With r2SCAN, we obtain for Rh₃Sr₄C₅ [C2/m] a Re(ε) at 633 nm of 5.2 and an imaginary part of the dielectric function at 633 nm of 8.0.
With r2SCAN, we obtain for In₄AgZr₅ [P4/mmm] a Re(ε) at 633 nm of 2.6 and an imaginary part of the dielectric function at 633 nm of 16.
Calculations on NiBaAs [P2₁3] with r2SCAN yield a Re(ε) at 633 nm of 0.76 and an imaginary part of the dielectric function at 633 nm of 13.
With r2SCAN, we obtain for Ga₄CoLa [Pmma] a Re(ε) at 633 nm of 0.68 and an imaginary part of the dielectric function at 633 nm of 32.
With r2SCAN, we obtain for ReTb₂C₂ [Pnma] a Re(ε) at 633 nm of 5.2 and an imaginary part of the dielectric function at 633 nm of 14.
Calculations on AuMnSb [F-43m] with r2SCAN yield a Re(ε) at 633 nm of 9.8 and an imaginary part of the dielectric function at 633 nm of 19.
With r2SCAN, we obtain for Ga₁₂PdDy₄ [Im-3m] a Re(ε) at 633 nm of -4.3 and an imaginary part of the dielectric function at 633 nm of 28.
Calculations on alpha-Pa with r2SCAN yield a Re(ε) at 633 nm of -24 and an imaginary part of the dielectric function at 633 nm of 29.